Ti$_5$WZn$_2$(100) surface (I4/mmm), 4.5-Å-thick slab / r²SCAN+SOC (remark: doubtful: it includes the strain energy of another functional's geometry) / surface energy per unit area 2.05 J m-2